Compound; Case; Theory; Remark; Result
a free-standing (010) film of 6 cation layers cut from non-polar orthorhombic (Pbcn) HfO2; indexed on a 4.9 × 5.7 × 5.2 Å cell, bare; HSE06 on r2SCAN+rVV10 geometries; "not checked against measurements; the k-mesh can miss a band edge"; "two-surface average ionization energy (IE) 8.02 eV; average electron affinity (EA) of the top and bottom surfaces 2.23 eV; calculated electronic band gap (counting any surface states) 5.8 eV"
freestanding Hf0.5Zr0.5O2 membrane with (010) faces and 6 cation layers, derived from the antipolar orthorhombic Pbca polymorph; Miller indices referred to a 10.0 × 5.2 × 5.1 Å cell, alternating Hf and Zr planes, under -3% biaxial strain, clean surfaces; r2SCAN+rVV10; "the same calculation in HSE06 missed its lab check; the k-mesh can miss a band edge"; mean bulk-based ionization potential (IP) of the top and bottom surfaces 8.13 eV